Computed values

LuO2 (C2/m) / SCAN+rVV10 (remark: doubtful) / harmonic mean of the directional hole effective masses: 2.082 mₑ